Simulation summary

Ru diffusion along the Σ3(112)[1-10] symmetric tilt GB in fcc Rh
functional: PBEsol
remark: the same calculation in r2SCAN missed its lab check; not relaxed in its magnetic state
activation energy in the easiest direction minus the bulk value: -1.48 eV
lowest grain-boundary diffusion activation energy relative to bulk, including the segregation energy: -1.50 eV

grain-boundary diffusion of V along the (10-12)[1-210] symmetric tilt boundary of hcp Ru
functional: RPBE
remark: the same calculation in r2SCAN missed its lab check; may depend on the cell's width
activation energy in the easiest direction minus the bulk value: -1.01 eV
lowest grain-boundary diffusion activation energy relative to bulk, including the segregation energy: -1.37 eV